First-principles data

compound & space group & theory & result \\
\hline
LiMn3O6 & Pnnm & r2SCAN+U & E_f -1.96 eV atom⁻¹ \\
LaCm3O6 & C2/m & hybrid DFT (HSE06) & calculated bandgap energy 4.46 eV \\